Ag3TeS3 (space group P21/m), (001) surface, 8.1 Å film
functional: rev-vdW-DF2
computed band gap: 0.0 eV

monoclinic LiCdInSe$_3$ (010) surface (space group Cm), 8.4 Å thick film
functional: DFT-HSE06
computed band gap: 2.7 eV

LaScP (space group I4/mmm)
functional: TASK
computed band gap: 0.0 eV

rhombohedral CoPt$_3$ (11$\bar{2}$0) surface (space group R$\bar{3}$m), 8.2 Å thick film
functional: HSE12s
computed band gap: 0.0 eV

hexagonal Y$_2$CS (11$\bar{2}$0) surface (space group P6$_3$/mmc), 9.2 Å thick film
functional: DFT-r2SCAN
computed band gap: 0.3 eV

YCoGe2 (space group Cmcm)
functional: optB86b-vdW
computed band gap: 0.0 eV

monoclinic Ti$_2$Sn$_3$SSe$_9$ (space group Cm), nanosheet, 2 layers thick
functional: DFT (LDA)
computed band gap: 0.0 eV

tetragonal NaTaN$_2$ (110) surface (space group I$\bar{4}$2d), 11.3 Å thick film
functional: DFT-HSE06
computed band gap: 1.9 eV

orthorhombic In$_3$P$_2$Sb (space group Cmc2$_1$)
functional: GW (G₀W₀@r²SCAN)
computed band gap: 0.7 eV

HfV2MoO6 (space group R3)
functional: DFT-PBEsol
computed band gap: 0.0 eV

Zr2TeSe (space group Amm2)
functional: HISS+SOC
computed band gap: 0.0 eV

YH2Cl (space group P6/mmm)
functional: DFT-HSE06
computed band gap: 1.2 eV

L12 TiIr$_3$ (111) surface (space group Pm$\bar{3}$m), 4.4 Å thick film
functional: optB88-vdW
computed band gap: 0.0 eV

CaInAs (space group P4/nmm), (110) surface, 11.7 Å film
functional: r²SCAN+SOC
computed band gap: 0.0 eV

monoclinic In$_3$Ga$_2$P$_4$Sb (010) surface (space group Cm), 6.2 Å thick film
functional: r²SCAN+D3(BJ)-ATM
computed band gap: 0.8 eV

trigonal MgCrF$_6$ (11$\bar{2}$0) surface (space group P312), 12.0 Å thick film
functional: DFT-PBEsol
computed band gap: 0.0 eV

orthorhombic Fe$_3$Al$_2$B$_2$ (110) surface (space group Cmmm), 11.4 Å thick film
functional: HISS
computed band gap: 0.0 eV

Sc3ZnO (space group Pm-3m)
functional: DFT-PBEsol
computed band gap: 0.0 eV

AgAlO2 (space group I-42d), (110) surface, 8.7 Å film
functional: HISS
computed band gap: 3.3 eV
experimental value: bulk AgAlO2 (β, cristobalite type): band gap = 2.95 eV

trigonal TlCrVI$_6$ (space group P312)
functional: DFT-r2SCAN
computed band gap: 0.4 eV

Hf2Co2In (space group P4/mbm)
functional: MS-PBEl
computed band gap: 0.0 eV

tetragonal Pt$_7$ZnSi$_2$ (100) surface (space group I4/mmm), 5.9 Å thick film
functional: DFT-HSE06
computed band gap: 0.0 eV

tetragonal MgLaPd$_2$Zn (space group I$\bar{4}$m2)
functional: DFT-HSE06
computed band gap: 0.0 eV

orthorhombic Ti$_4$Fe$_2$As$_3$ (010) surface (space group Amm2), 16.6 Å thick film
functional: r²SCAN+rVV10
remark: doubtful
computed band gap: 0.0 eV